DFT results

| compound | space group | case | functional | result |
|---|---|---|---|---|
| V3Cr2Ru | P4/mmm | - | r2SCAN | density of states within about 0.2 eV of the Fermi level 0.676 states/eV per atom |
| Sr2Ca3Zn2 | C2/m | - | LDA | density of states within about 0.2 eV of the Fermi level 1.154 states/eV per atom |
| K2NaZnF6 | - | (110) film, roughly 9 angstroms thick | HSE06 | density of states within about 0.2 eV of the Fermi level 0.573 states/eV per atom |
| Ba3O2 | I41md | (110) facet, thickness t = 10.9 Å | r2SCAN | density of states within about 0.2 eV of the Fermi level 0.503 states/eV per atom |
| ScNbC2 | P63/mmc | (11-20) facet, thickness t = 8.0 Å | HSE03 | density of states within about 0.2 eV of the Fermi level 0.387 states/eV per atom |
| IrRh2In4 | - | (10-11) film, about 8 Å thick (on the ordered crystal's own axes), with Al for the outermost In | PBEsol | density of states within about 0.2 eV of the Fermi level 0.518 states/eV per atom |
| CaCoSi | P4/nmm | (100) facet, thickness t = 13.5 Å | LDA | density of states within about 0.2 eV of the Fermi level 0.769 states/eV per atom |
| Cr2ZrS4 | C2/m | (001) facet, thickness t = 16.2 Å | PBEsol | density of states within about 0.2 eV of the Fermi level 0.516 states/eV per atom; spin polarisation near the Fermi level 32.71 %; largest spin moment on one atom 2.683 μB |